Computed values

Formula	Space group	Case	Theory	Remark	Result
SrNiSi	P4/nmm	-	DFT (PBEsol)	-	electronic DOS in a window of about ±0.2 eV centered on the Fermi energy 0.623 states/eV per atom; Hill shear modulus 23.44 GPa; Young's modulus (Voigt–Reuss–Hill average) 56.02 GPa; elastic stiffness c11 103.5 GPa; elastic stiffness c12 3.46 GPa; elastic stiffness c13 18.34 GPa
VRu<sub>2</sub>Si	Fm-3m	-	vdW-DF-cx	not the ground state	electronic DOS in a window of about ±0.2 eV centered on the Fermi energy 0.904 states/eV per atom; avg. Fermi velocity v<sub>F</sub> 1.904 10⁵ m/s; spin polarization near the Fermi level 70.54 %; largest atomic spin magnetic moment 0.796 Bohr magnetons
Al<sub>2</sub>PAs	R-3m	+1.6% equibiaxial strain in (0001)	HSE06 hybrid DFT	-	electronic DOS in a window of about ±0.2 eV centered on the Fermi energy 0.255 states/eV per atom; strain energy E<sub>s</sub> 5.372 meV per atom; average of the two in-plane principal stresses (tension taken as positive) 2.837 GPa
Zr<sub>3</sub>SiSe	Cmcm	+1.6% equibiaxial strain in (001)	vdW-DF-cx	-	electronic DOS in a window of about ±0.2 eV centered on the Fermi energy 0.670 states/eV per atom
YRhAl5	P4/mmm	-	HSE06 hybrid DFT	-	electronic DOS in a window of about ±0.2 eV centered on the Fermi energy 0.227 states/eV per atom
TaPdS2	R-3m	on the lattice of VPdS2	SOGGA	-	electronic DOS in a window of about ±0.2 eV centered on the Fermi energy 0.261 states/eV per atom; avg. Fermi velocity v<sub>F</sub> 6.044 10⁵ m/s
ZrRu<sub>4</sub>Ga<sub>3</sub>	P4/mmm	-	TM	-	electronic DOS in a window of about ±0.2 eV centered on the Fermi energy 0.775 states/eV per atom
YTi<sub>2</sub>	R-3m	-	rSCAN	-	electronic DOS in a window of about ±0.2 eV centered on the Fermi energy 1.311 states/eV per atom; avg. Fermi velocity v<sub>F</sub> 2.398 10⁵ m/s
Y<sub>5</sub>Mg	P-6m2	lattice fixed to that of Ca<sub>5</sub>Mg	DFT (PBEsol)	-	electronic DOS in a window of about ±0.2 eV centered on the Fermi energy 2.095 states/eV per atom; ħω_p (directional average) 1.981 eV; basal-plane Drude plasma energy ħω_p 2.097 eV; c-axis Drude plasma frequency 1.727 eV; ⟨ρλ⟩ (orientational average) 21.90 10⁻¹⁶ Ω m²; ρ<sub>0λ</sub> within the basal plane 20.32 10⁻¹⁶ Ω m²
VRh	Pm-3m	on the lattice of VCo	DFT (PBEsol)	doubtful	electronic DOS in a window of about ±0.2 eV centered on the Fermi energy 1.506 states/eV per atom
Ti2Rh	I4/mmm	-0.5% biaxial strain in the (100) plane	SCAN+rVV10	-	electronic DOS in a window of about ±0.2 eV centered on the Fermi energy 0.414 states/eV per atom; avg. Fermi velocity v<sub>F</sub> 4.379 10⁵ m/s; strain energy E<sub>s</sub> 0.743 meV per atom; average of the two in-plane principal stresses (tension taken as positive) -1.634 GPa
Er2BiN2	I4/mmm	on the lattice of Er2BiO2	DFT (PBEsol)	-	electronic DOS in a window of about ±0.2 eV centered on the Fermi energy 2.639 states/eV per atom; spin polarization near the Fermi level -64.83 %; largest atomic spin magnetic moment 2.764 Bohr magnetons
Ir4Cu3	R3	-	SCAN+rVV10	doubtful: the cell isn't fully relaxed	electronic DOS in a window of about ±0.2 eV centered on the Fermi energy 0.899 states/eV per atom
In<sub>2</sub>NP	R3m	-	r2SCAN-L	-	electronic DOS in a window of about ±0.2 eV centered on the Fermi energy 0.082 states/eV per atom
barium disilicide	P6/mmm	-	DFT-LDA	-	electronic DOS in a window of about ±0.2 eV centered on the Fermi energy 0.560 states/eV per atom; avg. Fermi velocity v<sub>F</sub> 5.504 10⁵ m/s
Y<sub>3</sub>Ru<sub>2</sub>Ga	P4/mmm	-	DFT (PBEsol)	-	electronic DOS in a window of about ±0.2 eV centered on the Fermi energy 0.519 states/eV per atom; Hill shear modulus 43.55 GPa; Young's modulus (Voigt–Reuss–Hill average) 114.1 GPa; elastic stiffness c11 172.4 GPa; elastic stiffness c12 72.57 GPa; elastic stiffness c13 70.92 GPa
B33 HfNi	Cmcm	-	r2SCAN+rVV10	-	electronic DOS in a window of about ±0.2 eV centered on the Fermi energy 0.575 states/eV per atom; avg. Fermi velocity v<sub>F</sub> 3.586 10⁵ m/s
BaPdSn	P63/mmc	-	DFT (PBEsol)	-	electronic DOS in a window of about ±0.2 eV centered on the Fermi energy 1.060 states/eV per atom; ħω_p (directional average) 4.050 eV; basal-plane Drude plasma energy ħω_p 4.699 eV; c-axis Drude plasma frequency 2.245 eV; ⟨ρλ⟩ (orientational average) 15.84 10⁻¹⁶ Ω m²; ρ<sub>0λ</sub> within the basal plane 13.35 10⁻¹⁶ Ω m²
MnNiCu<sub>2</sub>	I4/mmm	-	vdW-DF-cx	-	electronic DOS in a window of about ±0.2 eV centered on the Fermi energy 0.460 states/eV per atom; avg. Fermi velocity v<sub>F</sub> 4.980 10⁵ m/s; spin polarization near the Fermi level -8.82 %; largest atomic spin magnetic moment 3.462 Bohr magnetons
ScSbSe	P4/nmm	[001] axis strained uniaxially by +4.5%	WC	-	electronic DOS in a window of about ±0.2 eV centered on the Fermi energy 0.441 states/eV per atom
Mg<sub>2</sub>NiAg	P4/mmm	-	AM05	-	electronic DOS in a window of about ±0.2 eV centered on the Fermi energy 0.459 states/eV per atom; avg. Fermi velocity v<sub>F</sub> 6.413 10⁵ m/s
Si<sub>2</sub>Ge<sub>3</sub>C	Imm2	applied [010]–[100] shear of +1.5%	TPSS	-	electronic DOS in a window of about ±0.2 eV centered on the Fermi energy 0.039 states/eV per atom
CdHgSe<sub>2</sub>	P4/mmm	-	WC	-	electronic DOS in a window of about ±0.2 eV centered on the Fermi energy 0.325 states/eV per atom; avg. Fermi velocity v<sub>F</sub> 5.496 10⁵ m/s
VCo	P2<sub>1</sub>/m	-	DFT (PBEsol)	-	electronic DOS in a window of about ±0.2 eV centered on the Fermi energy 0.981 states/eV per atom; avg. Fermi velocity v<sub>F</sub> 2.816 10⁵ m/s
Ca2AgIn	Fm-3m	-	r2SCAN meta-GGA	-	electronic DOS in a window of about ±0.2 eV centered on the Fermi energy 0.607 states/eV per atom; avg. Fermi velocity v<sub>F</sub> 6.853 10⁵ m/s; ħω_p (directional average) 5.449 eV; ⟨ρλ⟩ (orientational average) 12.35 10⁻¹⁶ Ω m²
TiCr<sub>5</sub>	C2/m	-1.6% equibiaxial strain in (010)	r2SCAN+rVV10	-	electronic DOS in a window of about ±0.2 eV centered on the Fermi energy 0.624 states/eV per atom
SrMgCu<sub>2</sub>Ga<sub>2</sub>	P-3m1	-	optB88-vdW	-	electronic DOS in a window of about ±0.2 eV centered on the Fermi energy 0.405 states/eV per atom
NiGaSb	R-3m	-	HISS+SOC	-	electronic DOS in a window of about ±0.2 eV centered on the Fermi energy 0.304 states/eV per atom
AgPdH3	P63/mmc	on the lattice of KPdH3	DFT-LDA	-	electronic DOS in a window of about ±0.2 eV centered on the Fermi energy 0.119 states/eV per atom
Ti<sub>6</sub>Ga<sub>2</sub>As	P-62m	-	HSE06 hybrid DFT	-	electronic DOS in a window of about ±0.2 eV centered on the Fermi energy 0.526 states/eV per atom
La4O	Pm-3m	-	vdW-DF3-opt2	doubtful	electronic DOS in a window of about ±0.2 eV centered on the Fermi energy 1.156 states/eV per atom
LiS<sub>8</sub>	P-1	at a pressure of 4.5 GPa	rVV10	-	electronic DOS in a window of about ±0.2 eV centered on the Fermi energy 0.246 states/eV per atom